First-principles data

* Chevrel-phase YMo$_{6}$Se$_{8}$: DFT (r2SCAN) volume 20.6 Å³ per atom
* AgSbS$_{2}$ [P4$_{1}$22, No. 91]: hybrid DFT (HSE06) calculated band gap 0.87 eV [experimental value: AgSbS2 (phase not stated): band gap = 1.73 eV]
* Cu$_{2}$FeCrO$_{4}$ [P2/m, No. 10]: r2SCAN+U (remark: the magnetic order is undecided) net moment 0.25 μB per atom
* TcClF3 [Imm2]: r2SCAN+rVV10 energy of formation -2.01 eV per atom
* Nb$_{9}$In$_{22}$Si$_{4}$ [P4/mbm, No. 127], no spin: DFT (r2SCAN) energy of formation -0.17 eV per atom
* In$_{2}$TeSe$_{2}$ [I4$_{1}$md, No. 109]: G₀W₀@r2SCAN (with r2SCAN's spin-orbit coupling added) calculated least direct gap by G0W0 with spin-orbit coupling 2.49 eV, calculated excess of the least direct gap over the band gap by G0W0 with spin-orbit coupling 0.00 eV
* Ti$_{8}$Rh$_{7}$Bi$_{8}$ [F$\bar{4}$3m, No. 216]: r2SCAN+rVV10 largest atomic moment 0.52 μB
* Au$_{2}$WSiTe$_{5}$ [R3m, No. 160]: r2SCAN+rVV10 calculated least direct gap 0.35 eV
* Ti$_{3}$NbFe$_{6}$Sb$_{4}$ [Cmm2, No. 35], (001)-oriented surface: DFT (r2SCAN) surface energy 1.56 J/m²
* LiNi$_{5}$CoO$_{8}$ [Immm, No. 71]: r2SCAN+U bulk modulus 175 GPa
* CoTa2O6 [Pbcn]: r2SCAN+U (remark: the magnetic order is undecided) net moment 0.33 μB per atom
* Y$_{2}$Sc$_{2}$ZrP$_{3}$ [P2$_{1}$/m, No. 11]: r2SCAN+rVV10 volume 20.9 Å³ per atom
* TiGeNbTe$_{4}$ [P$\bar{1}$, No. 2]: r2SCAN+rVV10 (remark: the magnetic order is undecided) largest atomic moment 0.43 μB, magnetisation 0.03 T, size of the spin polarisation at Fermi level 15 %, lead of parallel spins over the best other order 1 meV per magnetic atom
* ScTiFe$_{3}$Si [P6$_{3}$mc, No. 186], (11$\bar{2}$3)-oriented surface: DFT (r2SCAN) surface energy 2.32 J/m²
* NiIn$_{4}$C$_{2}$ [Pm, No. 6]: DFT (r2SCAN) energy of formation -0.02 eV per atom
* CuHgO2 [P41212]: r2SCAN+U largest atomic moment 0.62 μB, magnetisation 0.00 T, lead of parallel spins over the best other order -114.3 meV per magnetic atom
* BaLa4Si3O13 [P63]: DFT (r2SCAN) bulk modulus 121 GPa
* La3Ag3Al2 [P21/m]: DFT (r2SCAN) energy of formation -0.38 eV per atom
* Tl$_{2}$InTaS$_{5}$ [Pc, No. 7]: DFT (r2SCAN) net moment 0.00 μB per atom
* RbK3(SeS)(CO3) [P3m1, no. 156]: DFT (r2SCAN) energy of formation -1.55 eV per atom
* SiTeS$_{4}$ [P1, No. 1]: r2SCAN+rVV10 volume 27.9 Å³ per atom
* BaCaPb2Sn2 [P-3m1], start: HSE06: G₀W₀@HSE06 with spin-orbit coupling margin of the class by G0W0 0.68 eV
* InMo3N5 [Cmcm]: DFT (r2SCAN) calculated band gap 0.00 eV
* Li$_{3}$BaCuTe$_{3}$ [Pmm2, No. 25]: hybrid DFT (HSE06) calculated least direct gap 1.60 eV
* TiTa$_{2}$O$_{7}$ [P6$_{3}$/mmc, No. 194]: r2SCAN+rVV10 energy of formation -2.90 eV per atom
* Mg$_{5}$B$_{2}$ [P$\bar{6}$m2, No. 187]: DFT (r2SCAN) volume 16.8 Å³ per atom
* MnTi$_{2}$N$_{2}$ [P4/nmm, No. 129]: DFT (r2SCAN) bulk modulus 206 GPa
* VRh$_{2}$Be [Fm$\bar{3}$m, No. 225]: DFT (PBEsol) energy of formation -0.48 eV per atom
* In$_{2}$Cr$_{2}$O$_{7}$ [C2/m, No. 12]: r2SCAN+U energy of formation -1.93 eV per atom
* Fe2B3 [P21/m]: DFT (r2SCAN) (remark: the magnetic order is undecided) largest atomic moment 2.02 μB, magnetisation 0.00 T, size of the spin polarisation at Fermi level 0.00 %, lead of parallel spins over the best other order -1 meV per magnetic atom
* BaNiN [Pnma, No. 62]: DFT (r2SCAN) largest atomic moment 0.49 μB, magnetisation 0.00 T, size of the spin polarisation at Fermi level 0.00 %, lead of parallel spins over the best other order -24 meV per magnetic atom
* LiNiN [Pmc2$_{1}$, No. 26], double counting: fixed, bands: pbesol, kelvin: 600: PBEsol+DMFT at 600 K with a fixed double counting, paramagnetic paramagnet's gap by DMFT 0.0 eV, mass enhancement by DMFT 1.45, electronic heat capacity coefficient γ by DMFT, per formula unit 6.6 mJ/(mol K²), paramagnet's largest lasting local moment along one axis by DMFT 0.23 μB, largest instantaneous local moment along one axis by DMFT 1.16 μB